Simulation summary

| Compound | Space group | Case | Functional | Remark | Result |
|---|---|---|---|---|---|
| ordered MoSe0.5Te1.5 | - | neutral vacant Te site (Va(Te)) (site 1 of 3) in a sheet, 36-site supercell | HSE06 | - | DOS within ~0.4 eV of E_F 0.237 states/eV per atom |
| Ta2MnRu3 intermetallic | P4/mmm, no. 123 | - | PBEsol | - | DOS within ~0.4 eV of E_F 0.635 states/eV per atom; spin polarization P close to the Fermi level 14.55 %; largest atomic spin magnetic moment 3.574 μB |
| lanthanum rhodium gold arsenide La2Rh4AuAs3 | P-4m2, no. 115 | - | r2SCAN | doubtful: the average over energy may be far from the value at the Fermi level itself, and can even change the other way | DOS within ~0.4 eV of E_F 0.554 states/eV per atom |
| zirconium titanium carbide ZrTi5C6 | P-3m1, no. 164 | neutral vacant C site (Va(C)) (site 2 of 3), 48-site supercell | r2SCAN+rVV10 | - | DOS within ~0.4 eV of E_F 0.181 states/eV per atom |
| Nb2V3Fe intermetallic | R-3m, no. 166 | Fe-site Mn (Mn(Fe)), 1 out of 4 | PBEsol | - | DOS within ~0.4 eV of E_F 0.968 states/eV per atom |
| uranium iron phosphide UFe2P2 | I4/mmm, no. 139 | - | TM | doubtful: the cells may be in different spin or electronic states, so their differences needn't come from the stated change | DOS within ~0.4 eV of E_F 1.013 states/eV per atom |
| indium copper gallium oxide InCuGa2O4 | P-1, no. 2 | - | BEEF-vdW | - | DOS within ~0.4 eV of E_F 0.106 states/eV per atom |
| zirconium tantalum platinum selenide ZrTa2Pt2Se10 | P3m1, no. 156 | Pt-site Bi (Bi(Pt)) (site 2 of 2), 1 out of 6 | LDA | - | DOS within ~0.4 eV of E_F 0.362 states/eV per atom |